Computed values

Calculations on the (301) surface of LiPd2Al (I4/mmm) with r2SCAN+rVV10 yield an electron work function of 3.98 eV. Calculations on Ti<sub>13</sub>Si<sub>3</sub>B<sub>20</sub> (#187) with PBEsol yield a magnetic moment of 0.00 μB/atom. With r2SCAN+rVV10, we obtain for Ge<sub>3</sub>Se<sub>5</sub>F<sub>2</sub> (#2) a crystallographic density D<sub>x</sub> of 4.25 g/cm³, a formation energy with respect to competing phases of 45 meV per atom and a cohesive energy per atom of 3.57 eV atom⁻¹. Calculations on the (001) surface of LaAuO (P4/nmm) with r2SCAN yield a surface energy γ of 0.57 J/m².